Computed values

| formula | case | method | remark | result |
|---|---|---|---|---|
| SiO2(101) (α-cristobalite, 4.9 single silanols/nm²) | loss peak (mostly the umbrella of CH3 bonded to Si) in the infrared difference spectrum (after less before, reacting groups only, field normal to the surface, 20 cm-1 line width) of the step O-SiMe3* + MoO2Cl2 → O-MoO2Cl* + SiMe3Cl (earlier: SiMe3(NMe2) binds at O-H and loses NMe2 as HNMe2), 1.6 nm² supercell | r²SCAN+rVV10 | not checked against measurements; the product may have lower forms | infrared (IR) absorption intensity lost per simulation cell, as for one line of the same height 15 km/mol |
| anatase-phase TiO2 with antimony substituting for 4 of the titanium atoms and 1 titanium vacancy in 12 formula units | minimum-energy configuration among those examined, no residual stress, sp. gr. P1, anatase parent-cell axes (a ≤ b), monodomain at constant strain and 0 K | DFT (PBEsol) | the same calculation in r2SCAN+rVV10 missed its lab check | differential permittivity along a averaged over fields from −1 to +1 MV/cm 25.6; induced dipole moment per unit volume along a at 1 MV/cm (stiffer bias polarity) 2.16 μC/cm²; stored energy density ∫E dP from 0 to 1 MV/cm along a, in the stiffer sense 1.07 J/cm³; P(1 MV/cm) − P(0) along a in the softer sense 2.20 μC/cm²; stored energy density at 1 MV/cm along a (softer field polarity) 1.10 J/cm³ |